| formula | system | functional | remark | initial-state O 1s core-level shift (CLS) from the mean O binding energy in the defect-free film [eV] | O 1s BE shift (initial state only, same atom, defective minus pristine) [eV] |
|---|---|---|---|---|---|
| amorphous Ga-Zn oxide (Ga:Zn = 2:1) | O atom (bonded to 2 Ga and 1 Zn; 2.81 Å from the defect) at an O vacancy holding two H (charge 0; as two H on metals; the missing O was bonded to 2 Ga and 2 Zn; nearest metals Zn at 1.7 Å, Ga at 2.0 Å, Ga at 2.2 Å, Zn at 2.4 Å and Zn at 3.5 Å) | r2SCAN | not checked against measurements; a learned potential made the glass; with the core hole its sign may differ | 0.19 | -0.30 |